{"compound": "Cs2CePmS4 (cesium cerium promethium sulfide)", "space_group": "P2/m", "method": "r2SCAN+rVV10", "remark": "4f levels left out", "energy above the convex hull [meV atom⁻¹]": 3, "mass per unit volume [g/cm³]": 4.56, "net magnetisation (Pm-4f moments not included) [μB per formula unit]": 1}
{"compound": "Ni2PtSi4 (nickel platinum silicide)", "space_group": "R-3m", "method": "r²SCAN", "shear modulus [GPa]": 74.0, "Young modulus [GPa]": 195, "negative ratio of transverse to axial strain": 0.32, "mass per unit volume [g/cm³]": 7.43, "bulk modulus [GPa]": 180, "elastic anisotropy (universal index)": 1.2}
{"compound": "intermetallic Ca2Au9Bi", "space_group": "R-3m", "method": "r²SCAN", "real part of the relative permittivity at 633 nm": -7.5, "imaginary dielectric function ε2(633 nm)": 19}
{"compound": "intermetallic HfZrZn6", "space_group": "P-6m2", "method": "r²SCAN", "compression modulus [GPa]": 115}
{"compound": "intermetallic MnIr6In5", "space_group": "Cmmm", "method": "r²SCAN", "closest Ir–In contact distance [Å]": 2.73, "closest Mn–Ir contact distance [Å]": 2.74}
{"compound": "La8Ga2Sn", "space_group": "C2/m", "method": "r²SCAN", "ε″ (interband, 0.5 eV)": 85, "ε″ (interband, 0.75 eV)": 59, "ε″ (interband, 1 eV)": 47, "ε″ (interband, 1.25 eV)": 39, "ε″ (interband, 1.5 eV)": 34, "ε″ (interband, 2 eV)": 23}
{"compound": "Ag2FeO4 (silver iron oxide)", "space_group": "Fddd", "method": "r2SCAN+U", "absolute value of eQV_zz/h at the oxygen nucleus [MHz]": 6.16, "highest ν_NQR(O) [MHz]": 1.76}
{"compound": "CaMgBi", "space_group": "I4/mmm", "method": "r2SCAN+rVV10", "remark": "metallic, and in good metals electrons carry most of the heat", "B/G": 1.48, "speed of longitudinal sound waves [km s⁻¹]": 3.87, "shear wave velocity [km s⁻¹]": 2.30, "Debye velocity [km s⁻¹]": 2.55, "characteristic Debye temperature Θ [K]": 251, "minimum lattice contribution to the thermal conductivity [W m⁻¹ K⁻¹]": 0.51}